## trigonal ordered Mg₀.₅Zn₀.₅Te (P3m1, #156), under biaxial strain of +4.5% in the (11-20) plane, other dimensions fixed
GGA-PBEsol results
remark: doubtful
one-third of the trace of the high-frequency dielectric tensor: 7.455
isotropically averaged refractive index n(λ → ∞): 2.731

## Pb2Sn2S3Se (R3m), +1.8% shear strain between [0001] and [1-100]
GGA-PBE results
calculated lowest direct bandgap: 0.344 eV

## orthorhombic MgCrNiO₄ (Pmmn, #59)
PBE+U results
unit cell dimension a: 5.734 angstrom
b: 10.23 angstrom
c-axis length: 5.071 angstrom

## δ-titanium nitride, -3.6% [111] uniaxial strain, lateral dimensions fixed
GFN1-xTB (tight binding) results
remark: without LO-TO splitting
top zone-centre optical mode: 320 cm^-1

## cubic AsTe (F-43m, #216)
GGA-PBEsol results
average volume per atom: 35 Å3/atom

## tetragonal K₂PbSnBr₆ (P4/mmm, #123)
GGA-PBE results
average electron effective mass: 0.18 m_e

## trigonal MoRuN₂ (P3m1, #156), at p = 10 GPa
GGA-PBEsol results
average volume per atom: 10 Å3/atom

## orthorhombic CuSn₄ (Ccce, #68), (010) biaxial strain, ε = +1.5%
GGA-PBEsol results
remark: doubtful: the k-mesh, or the interpolation on it, may be too coarse
average volume per atom: 24 Å3/atom